DFT results

We ran DFT (LDA) on Ga2GeSe (I-42d) (at 4 GPa) and found that its frequency of the lowest Γ-point optical mode (negative values denote imaginary frequencies) is 55.93 1/cm.
When BaSr2In4O9 (R32, #155) is calculated with DFT-PBEsol, the elastic constant C44 is 21.09 GPa, the highest phonon frequency at q = 0 for the cell used in the calculation is 649.2 1/cm, the Voigt-Reuss-Hill Poisson ratio ν_VRH is 0.352, the polycrystalline longitudinal sound velocity is 5.228 km s⁻¹, the speed of sound (shear waves, polycrystal) is 2.496 km s⁻¹ and the Debye temperature (elastic) is 340.3 K.
When Ta4WMoRu2 (Amm2, #38) is calculated with DFT-PBEsol, the cell volume per atom is 15.9 Å³ per atom.
We ran GAM on Ca2SiTe4 (I-42m, #121) and found that its directionally averaged hole effective mass (harmonic mean) is 1.726 m0.
When MgCu2SiSeTe3 (Cm, #8) (+2.25% biaxial strain in the (001) plane, other dimensions held) is calculated with DFT-r2SCAN, the frequency of the lowest Γ-point optical mode (negative values denote imaginary frequencies) is 56.12 1/cm.
We ran DFT-r2SCAN on AgHgPTe4 (Pc, #7) and found that its ΔEf is -0.02 eV/atom.
We ran HISS on RuAl2 (I4/mmm) (+2.25% uniaxial strain along [001]) and found that its elastic strain energy is 4.840 meV/atom and its uniaxial stress (+ tensile, − compressive) is 5.045 GPa.
We ran optPBE-vdW on NbVW2 (P4/mmm) and found that its basal-plane ρλ is 6.346 10⁻¹⁶ Ω m² and its (ρλ)_c is 7.185 10⁻¹⁶ Ω m².
When Mg2Zn4Se4STe (P1, #1) is calculated with DFT-r2SCAN, the conduction-band effective mass is 0.16 m0.
When La3SnN (Imm2, #44) is calculated with MACE-MPA-0 (machine-learned potential), the cell volume per atom is 28.4 Å³ per atom.
We ran MACE-MPA-0 (machine-learned potential) on Ti4Zn (I4/mmm, #139) (+1.2% biaxial strain in the (100) plane) (remark: without LO-TO splitting) and found that its ω_max(Γ) is 243 1/cm.
When Ga4AlP3As2 (R3m, #160) (-3% biaxial strain in the (10-10) plane) is calculated with DFT-PBEsol (remark: without LO-TO splitting), the ω_max(Γ) is 445 1/cm.
We ran DFT-r2SCAN on Ti2CuB2 (Cmmm, #65) and found that its D(E) averaged from about 0.2 eV below to about 0.2 eV above EF is 0.382 states/eV per atom, its direction-averaged ωp is 3.924 eV and its directionally averaged resistivity–mean free path product is 13.98 10⁻¹⁶ Ω m².
We ran rVV10 on VTeCl (C2/m, #12) and found that its mean distance d_avg of the 3 nearest atoms from the Te site is 2.679 Å.
When TaNb3AsSb3 (Pmm2, #25) is calculated with DFT-HSE06, the ΔEf is -0.36 eV/atom.
We ran MACE-MPA-0+D3(BJ) (machine-learned potential) on ordered GaSe0.25S0.75 (Cm, #8) and found that its G_Hill is 23.13 GPa, its VRH-averaged elastic modulus E is 57.42 GPa and its Voigt-Reuss-Hill Poisson ratio ν_VRH is 0.241.